an O vacancy with added F near the interface of amorphous SiO2 on amorphous InGaZnO4, 5.6 Å into the amorphous SiO2 from interface 1
functional: HSE
remark: one site in one model; not checked against measurements
passivation reaction energy referenced to F2 molecules, with the Fermi level at mid-gap of amorphous InGaZnO4 (negative = exothermic): -4.01 eV
ΔE_pass for HF → passivated defect + 1/2 H2, EF at midgap of a-InGaZnO4 (negative = exothermic): -1.10 eV

Al on Ga's site with added F near the interface of amorphous Al2O3 on amorphous InGaZnO4, 2.2 Å into the amorphous InGaZnO4 from interface 1
functional: r²SCAN
remark: one site in one model; an unsure charge correction; not checked against measurements
passivation reaction energy referenced to F2 molecules, with the Fermi level at mid-gap of amorphous InGaZnO4 (negative = exothermic): -2.39 eV
ΔE_pass for HF → passivated defect + 1/2 H2, EF at midgap of a-InGaZnO4 (negative = exothermic): 0.43 eV